Q: What does PBEsol give for Ru1 Si1 W1 (F-43m, cubic)?
A: The lowest zone-center optical phonon frequency (negative if imaginary) is 213.1 cm^-1.

Task: estimate the PBEsol result for ScInN2 (R3m).
Answer: lowest zone-center optical phonon frequency (negative if imaginary) 106.3 cm^-1, average electronic part of the relative permittivity 7.121, average κ_L at room temperature 62.53 W/m-K, κ_ph(300 K) perpendicular to the c axis 74.40 W/m-K, c-axis lattice thermal conductivity at room temperature 38.80 W/m-K and orientation-averaged phonon thermal conductivity at room temperature for isotopically pure material 62.83 W/m-K